Ag5Si [Amm2], +3% uniaxial strain along [100], other dimensions held by LDA -> mean density of states in a window of roughly ±0.2 eV centred on EF 0.309 states/eV per atom
SrPtGa2Si [No. 107] by r2SCAN -> mean density of states in a window of roughly ±0.2 eV centred on EF 0.372 states/eV per atom
CoPtNi2Si4 [No. 107] by PBEsol -> mean density of states in a window of roughly ±0.2 eV centred on EF 0.336 states/eV per atom, GH 57.62 GPa, E_Hill 156.1 GPa, C11 257.7 GPa, C12 176.8 GPa, C13 130.5 GPa
PuAu5 [No. 191] by SCAN+rVV10 -> mean density of states in a window of roughly ±0.2 eV centred on EF 2.571 states/eV per atom, spin polarization ratio near the Fermi energy 87.40 %, highest spin moment of any atom 5.532 Bohr magnetons
CsHgZnSe2 [No. 67] by r2SCAN -> mean density of states in a window of roughly ±0.2 eV centred on EF 0.640 states/eV per atom
AuHgGa2 [No. 63] by PBEsol -> mean density of states in a window of roughly ±0.2 eV centred on EF 0.350 states/eV per atom
AlB3N3As [No. 6] by rev-vdW-DF2 -> mean density of states in a window of roughly ±0.2 eV centred on EF 0.152 states/eV per atom
ZnAsP [No. 156] by PBEsol -> mean density of states in a window of roughly ±0.2 eV centred on EF 0.316 states/eV per atom, mean Fermi velocity ⟨vF⟩ 9.202 10⁵ m/s
Zr2VSSe5 [No. 156] by r2SCAN+D3(BJ) -> mean density of states in a window of roughly ±0.2 eV centred on EF 0.267 states/eV per atom, spin polarization ratio near the Fermi energy 70.39 %, highest spin moment of any atom 1.503 Bohr magnetons
Ca3Hg2As4 [No. 12], at the lattice parameters of Ca3Zn2As4 by LDA -> mean density of states in a window of roughly ±0.2 eV centred on EF 0.153 states/eV per atom
AgInSeTe [R3m] by r2SCAN -> mean density of states in a window of roughly ±0.2 eV centred on EF 0.244 states/eV per atom
SrPd2Pb2 [No. 129], at the lattice parameters of SrPd2Sn2 by HISS -> mean density of states in a window of roughly ±0.2 eV centred on EF 0.413 states/eV per atom